Calculated properties

Formula, System, Method, Remark, Binding energy to the surface (negative if bound) [eV]
RuO4 adsorbed on silicon (100)-(2×1) terminated with one F per dimer atom, "coverage 0.85 per nm², intact", RPBE-D3//r2SCAN+rVV10, "not checked against measurements; at best metastable, as a reacted form is lower in r2SCAN+rVV10", -0.40